{"formula": "a-In–Ga–Zn–O with cation ratio In:Ga:Zn = 3:1:1", "case": "O atom (bonded to 2 In, 1 Ga and 1 Zn; 2.49 Å from the defect) at an O vacancy holding two H (charge 0; as two H on metals; the missing O was bonded to 3 In and 1 Ga; nearest metals Ga at 1.8 Å, In at 2.3 Å, In at 2.7 Å, In at 2.7 Å and In at 3.4 Å)", "xc": "LAK on r2SCAN geometries", "remark": "such values missed their lab check; a learned potential made the glass; the sign means little, as η is near 1", "quadrupole coupling C_Q of ¹⁷O [MHz]": -1.62}
{"formula": "gas-phase dissociative electron attachment e⁻ + TiCl4(PMe3) → TiCl3(PMe3) + Cl⁻", "xc": "B2GP-PLYP-D3(BJ)//ωB97X-D3(BJ)", "remark": "not checked against measurements", "thermochemical threshold energy at 0 K [eV]": -0.07}
{"formula": "OH-terminated a-MoO3 (4.1 OH/nm²) as a model for molybdenum native oxide", "case": "tricarbonyl(cycloheptatriene)molybdenum adsorbed, 1.46 nm² cell, gas at 10 Pa", "xc": "transition-state theory on HSE06-D3(BJ)//r2SCAN+rVV10", "remark": "not checked against measurements; an electron probably moves on adsorption; one patch of a glass that a learned potential made", "log10 of the equilibrium fractional coverage by the intact molecule, ignoring reactions (250 °C)": -5.3}
{"formula": "cubic GaAs", "case": "Sb on the Ga site (Sb_Ga), neutral", "xc": "HSE", "remark": "rough, as its electronic state depends on the k-points; the force constants are rough", "stretching force constant between Sb and As (the 4 nearest As) [eV/Å²]": 5.0}
{"formula": "clean Ru(0001)", "case": "C atom (in C2H5; bonded to 2 H and C, and to 2 Ru of the surface) of reacted EtI (split into C2H5 (on Ru) and I (on Ru)), coverage 0.99 per nm²", "xc": "PBEsol ΔSCF on r2SCAN+rVV10 geometries", "remark": "its lab check passed, but had no case like this; other products may be lower", "core-level C 1s binding energy (from the Fermi level, calibrated to one measured line) [eV]": 284.10}
{"formula": "regular Si-O bond near the interface of orthorhombic Hf0.5Zr0.5O2(100) on amorphous SiO2", "case": "0.6 Å into the amorphous SiO2 from interface 1, total charge 0, reaction: Si-O + H2 → Si-H + H-O", "xc": "r2SCAN+rVV10", "remark": "one path at one site in one model; may include a change elsewhere in the stack; not checked against measurements", "energy of the initial state relative to the neutral site alone and H2 in the gas [eV]": -0.16, "energy of the transition state relative to the neutral site alone and H2 in the gas [eV]": 2.62, "energy of the final state relative to the neutral site alone and H2 in the gas [eV]": 2.05}
{"formula": "gaseous CoCl2(C2H4)", "case": "name: dichloro(ethylene)cobalt", "xc": "ωB97X-D3(BJ)", "Hirshfeld charge on the Co atom [e]": 0.38, "Hirshfeld charge on each Cl atom [e]": -0.29, "Hirshfeld charge on the ethylene ligand [e]": 0.20, "Hirshfeld spin population on the Co atom": 2.66, "Hirshfeld spin population on each Cl atom": 0.13, "Hirshfeld spin population on the ethylene ligand": 0.07}
{"formula": "reactant complex of the gas-phase ligand exchange Cu(acac)2 + AlCl3 → Cu(acac)Cl + Al(acac)Cl2", "case": "doublet; acac: acetylacetonate", "xc": "ωB97X-D3(BJ)", "entropy at 298 K and 1 bar relative to the separated reactants [J/(mol K)]": -172.9, "total Hirshfeld charge on the first reactant's atoms [e]": 0.34, "net spin population on the first reactant's atoms": 1.00}
{"formula": "tetragonal P42/nmc ZrO2 with Gd substituting 6.25% of the cation sites and charge-compensating vacancies on 1.56% of the O sites", "case": "clamped to the polar phase's (001) plane at 0% biaxial strain, in its own lowest orientation, one quasi-random Zr30Gd2O63 cell", "xc": "r²SCAN", "remark": "the same calculation in r2SCAN+rVV10 missed its lab check", "mean static permittivity (at fixed strain)": 54.9, "static permittivity normal to the film (at fixed strain, with its fourfold axis in the film's plane)": 74.1, "lowest principal static permittivity (at fixed strain)": 20.3, "middle principal static permittivity (at fixed strain)": 62.1, "highest principal static permittivity (at fixed strain)": 82.4}
{"formula": "gas-phase reaction GeMe(OMe)3 → GeMe(OMe)2 + OMe", "xc": "a collision-limit estimate on r2SCAN-D4//PBE0-D3(BJ)", "remark": "not checked against measurements", "log10 of an upper bound on the high-pressure rate constant in s⁻¹ (200 °C)": -19.7, "log10 of an upper bound on the high-pressure rate constant in s⁻¹ (300 °C)": -12.9, "log10 of an upper bound on the high-pressure rate constant in s⁻¹ (400 °C)": -8.1}
{"formula": "Ir3MgSi7", "sg": "R-3c", "case": "r2SCAN structure", "xc": "PBEsol + Boltzmann transport with a constant relaxation time", "remark": "the same calculation in r2SCAN missed its lab check on Hall coefficients for a constant mean free path", "ordinary weak-field Hall coefficient at 295 K (negative if electron-like) (field along a) [×10⁻¹⁰ m³/C]": 8.45, "ordinary weak-field Hall coefficient at 295 K (negative if electron-like) (field along c) [×10⁻¹⁰ m³/C]": 9.82, "ordinary weak-field Hall coefficient at 295 K (negative if electron-like) (averaged over directions) [×10⁻¹⁰ m³/C]": 8.91}
{"formula": "AlH(N(CH3)2)* on mixed Al/Ir-terminated IrAl(110)", "xc": "optB88-vdW//rev-vdW-DF2", "remark": "the same calculation in rev-vdW-DF2 missed its lab check; a bond is so stretched that an adsorbate may be little more than its pieces", "formation energy (against Al(s), CH4(g), NH3(g) and H2(g)) [eV]": -0.96}
{"formula": "amorphous SiO2 with 4.1 Si-CH3 groups/nm²", "case": "surface O atom (bonded to Si, and to In of the adsorbate; 2.3 Å below the adsorbate-free surface's top heavy atom) beside reacted InMe3 (split into C2H6In (on O) and CH3 (on Si)), coverage 0.69 per nm²", "xc": "PBEsol ΔSCF on r2SCAN+rVV10 geometries", "remark": "its lab check passed, but had no case like this; one small patch, and a learned potential made the glass; other products may be lower", "core-level O 1s binding energy (from the vacuum level of the adsorbate-free surface, calibrated to one measured line) [eV]": 535.52, "core-level O 1s binding-energy shift (relative to the substrate's own line) [eV]": -1.78}
{"formula": "gaseous NbO2(OH)", "case": "name: hydroxodioxoniobium", "xc": "r2SCAN-D4//ωB97X-D3(BJ)", "remark": "not checked against measurements", "vertical ionization energy [eV]": 10.30, "adiabatic ionization energy [eV]": 9.92, "vertical electron affinity [eV]": 1.80, "adiabatic electron affinity [eV]": 2.00, "anion vertical detachment energy [eV]": 2.08}
{"formula": "amorphous Ga-Zn-O with Ga:Zn = 5:1", "case": "Zn atom (neighbours O at 1.93, 1.94 and 1.97 Å; nearest metal Ga at 2.95 Å; 2.34 Å from the defect) at an O vacancy (charge +1; the missing O was bonded to 2 Ga and 1 Zn; nearest metals Ga at 1.5 Å, Zn at 2.3 Å, Ga at 2.4 Å, Ga at 3.0 Å and Zn at 3.5 Å)", "xc": "LAK on r2SCAN geometries", "remark": "a learned potential made the glass; this form is never the stable one in HSE06", "net s spin on the atom (in its PAW sphere) [electrons]": 0.005, "net p spin on the atom (in its PAW sphere) [electrons]": 0.010, "net d spin on the atom (in its PAW sphere) [electrons]": 0.009}
{"formula": "Ge–H bond scission by HF(aq) in the GeH2(SiH3)–H cluster model of SiGe", "case": "3 further explicit waters, etchant at 1 mol/L, direct path with no adduct", "xc": "DLPNO-CCSD(T)/CBS//B3LYP-D4 plus ωB97M-V/SMD solvation", "remark": "this method missed its lab check; ωB97M-V's barriers for Ge and SiGe are far above those from measured etch rates", "Gibbs energy barrier at 25 °C (largest rise from the reactants or any minimum reached first) [kJ/mol]": 167.0, "log10 of the Eyring rate per bond in s⁻¹ (25 °C, 1 mol/L of etchant)": -16.5}